## VZnMg14O16 (Pmmm)
HSE06 results
high-frequency dielectric constant: 3.17
index of refraction (n): 1.78
double refraction: 0.015
normal-incidence reflectance below the band gap: 0.079
electronic polarizability α_e: 30.1 Å³ per formula unit

## aluminogermanate sodalite Al3Li4Ge3O12Cl, for T = 300 K
r²SCAN results
100 × F_cubic/F_harmonic at classical thermal displacements: 16
four-phonon share of heat-carrying phonon scattering in per cent: 7
tunnelling contribution as a percentage of thermal conductivity: 8

## Ta2Ni3S8 (Pbam), at 600 K
r²SCAN results
phonon frequency below which 50% of the heat is carried for a grain size of 100 nm: 76 cm⁻¹
phonon frequency below which 90% of the heat is carried for a grain size of 100 nm: 163 cm⁻¹

## FeAlO5P (P2_1/c)
r²SCAN+U and HSE06 results
highest LO frequency of the IR-active modes: 1221 cm⁻¹